With r2SCAN, we obtain for the palladium vacancy at the silicon-terminated (011) face of PdSi in the MnP structure (most stable termination, unreconstructed) (remark: not checked against measurements; its lowest form is Si vacancy plus Si on Pd's site; a lower path may exist; this ideal face wouldn't be stable in equilibrium) a Vineyard attempt frequency along [100] of 110 THz and a TS imaginary frequency, magnitude, [100] direction of 1.9 THz.